r²SCANh run on Ag8Zn16GaAl7O32 (No. 121) finished: cell volume per atom = 12.1 Å3/atom
DFT-r2SCAN run on Ti3Zn3O (No. 227) finished: cell volume per atom = 13.2 Å3/atom